Computed values

At the r²SCAN level, ordered AgCd0.5Zn1.5GaS4 (P1, #1) (uniaxial strain ε = +3% along [010]) shows a calculated E_g of 1.93 eV.

At the HSE level, Mo3Pt5 (Cmmm, #65) shows a formation enthalpy of -0.22 eV atom⁻¹.